Simulation summary

Crystal, System, Theory, Result
fourth transition state in the aqueous cleavage of the Ti-O bond of Ti(OH)3-OTi(OH)3 (a cluster model of TiO2) by two HF, "3 further explicit waters, etchant at 1 mol/L, its parts already together, a path on which the metal first binds the new group; at this point: H transfer", B3LYP-D4/C-PCM, length of the Ti–O bond to the leaving group 1.962 Å; absolute value of the imaginary frequency 586 cm-1
intermediate of the gas-phase ligand exchange Al(CH3CH(CH3)O)(CH3)2 + AlCl3 → Al(CH3CH(CH3)O)(CH3)Cl + Al(CH3)Cl2, "singlet, with both the old and the new bonds", ωB97X-D3(BJ), "S − ΣS(free reactants) at 298 K, 1 bar -201.6 J/(mol K); internuclear distance R(Al–Al) of the extra bond between the two reacting species 2.78 Å; Mayer bond order of the additional Al–Al bond between the two reactants 0.15; sum of Hirshfeld charges on the atoms of the first reactant 0.09 e"